DFT results

## rhombohedral TiTaN2 (No. 166)
r²SCAN results
net moment: 0.00 μB/atom

## orthorhombic Cs4Li3AlAs2Te2 (No. 49)
r²SCAN+rVV10 results
net moment: 0.00 μB/atom